Calculated properties

Within transition-state theory on HSE06-D3(BJ)//r²SCAN+rVV10, the reaction O-H* + InCp → O-In* + CpH (InCp = (cyclopentadienyl)indium) at a full inhibitor layer of (dimethylamino)trimethylsilane (bound by SiMe3(NMe2) + H* → SiC3H9* + C2H7N; 2.8 per nm²) on amorphous SiO₂ with 4.1 OH/nm² (1.45 nm² supercell, gas pressure 10 Pa) (remark: not checked against measurements; one patch of a glass that a learned potential made; the slab has a lower form; with estimated vibrations) is found to have a log10 of the net rate per site in s⁻¹, ignoring competing reactions (150 °C) of -11.6, a log10 of the net rate per site in s⁻¹, ignoring competing reactions (250 °C) of -9.2 and a log10 of the net rate per site in s⁻¹, ignoring competing reactions (350 °C) of -7.5.
Within transition-state theory on ωB97M-V//r²SCAN+rVV10, the reaction [C2F3O2]* + HfCl4 → Cl* + [C2F3O2]HfCl3 at a full inhibitor layer of CF3COOH (bound by CF3COOH + NH2* → C2O2F3* + NH3; 3.4 per nm²), less one molecule per cell, on amorphous Si₃N₄, surface groups: 4.3 NH₂/nm² + 4.3 NH/nm² (1.16 nm² supercell, gas pressure 10 Pa) (remark: not checked against measurements; its edge-sharing tetrahedra may be unusually reactive; one patch of a glass that a learned potential made; the slab has a lower form; with estimated vibrations) is found to have a log10 of the net rate per site in s⁻¹, ignoring competing reactions (150 °C) of -11.6, a log10 of the net rate per site in s⁻¹, ignoring competing reactions (250 °C) of -9.3 and a log10 of the net rate per site in s⁻¹, ignoring competing reactions (350 °C) of -8.0.
The reaction O-H* + Hf(OtBu)4 → O-Hf(OtBu)3* + tBuOH (Hf(OtBu)4 = tetrakis(tert-butoxo)hafnium) at a full inhibitor layer of trimethoxy(propyl)silane (bound by Si(nPr)(OMe)3 + H* → SiC5H13O2* + CH4O; 2.5 per nm²), less one molecule per cell, on amorphous HfO2 with 6.7 OH per nm² (1.19 nm² cell, gas at 10 Pa) was studied in transition-state theory on HSE06-D3(BJ)//r²SCAN+rVV10 (remark: not checked against measurements; crowded by its periodic images; from a constrained structure, not a true saddle; one patch of a glass that a learned potential made; the top may be a constrained point on the way into the layer; with estimated vibrations), where its log10 of the net rate per site in s⁻¹, ignoring competing reactions (150 °C) equals -9.8, its log10 of the net rate per site in s⁻¹, ignoring competing reactions (250 °C) equals -9.5 and its log10 of the net rate per site in s⁻¹, ignoring competing reactions (350 °C) equals -9.3.
Within transition-state theory on HSE06-D3(BJ)//r²SCAN+rVV10, the reaction MoCl5 → MoCl4* + Cl* at a full inhibitor layer of butyl(dimethylamino)dimethylsilane (bound by SiMe2(nBu)(NMe2) + H* → SiC6H15* + C2H7N; 2.7 per nm²), less one molecule per cell, on amorphous Al₂O₃ with 7.2 OH/nm² (1.11 nm² supercell, gas pressure 10 Pa) (remark: not checked against measurements; an unconfirmed saddle; one patch of a glass that a learned potential made; the product can fall back, so it assumes a further step that takes 1 s; the reference layer relaxed to a lower form; the slab has a lower form; with estimated vibrations) is found to have a log10 of the net rate per site in s⁻¹, ignoring competing reactions (250 °C) of -6.5, a log10 of the net rate per site in s⁻¹, ignoring competing reactions (400 °C) of -8.2 and a log10 of the net rate per site in s⁻¹, ignoring competing reactions (550 °C) of -9.2.
Within transition-state theory on r²SCAN+rVV10, the reaction Ru(dmbd)(CO)3 → Ru(dmbd)(CO)3* (between the inhibitors; Ru(dmbd)(CO)3 = tricarbonyl(2,3-dimethylbutadiene)ruthenium) at a full inhibitor layer of acetylacetone (enol) (bound by Hacac → C5H7O2* + ½ H2; 2.5 per nm²), less one molecule per cell, on Ru(0001) (clean surface) (1.57 nm² supercell, gas pressure 10 Pa) (remark: not checked against measurements; from a constrained structure, not a true saddle; other bonds change too; the top may be a constrained point on the way into the layer; with estimated vibrations) is found to have a log10 of the net rate per site in s⁻¹, ignoring competing reactions (150 °C) of 3.0, a log10 of the net rate per site in s⁻¹, ignoring competing reactions (250 °C) of 2.0 and a log10 of the net rate per site in s⁻¹, ignoring competing reactions (350 °C) of 1.3.
The reaction C2H3O2* → C2H3O* + O* at a full inhibitor layer of acetic acid (bound by AcOH → C2H3O2* + ½ H2; 7.4 per nm²) on W(110) (clean surface) (1.48 nm² surface unit cell) was studied in transition-state theory on r²SCAN+rVV10 (remark: this method missed its lab check on layers' densities and losses; faster ways of decomposing weren't searched; the loss may only thin the layer; the product can fall back, so it assumes a further step that takes 1 s; the products may lie far above their lowest places), where its log10 of the net rate per site in s⁻¹, ignoring competing reactions (150 °C) equals -23.8, its log10 of the net rate per site in s⁻¹, ignoring competing reactions (250 °C) equals -19.2, its log10 of the net rate per site in s⁻¹, ignoring competing reactions (350 °C) equals -16.1 and its log10 of the net rate per site in s⁻¹, ignoring competing reactions (450 °C) equals -13.9.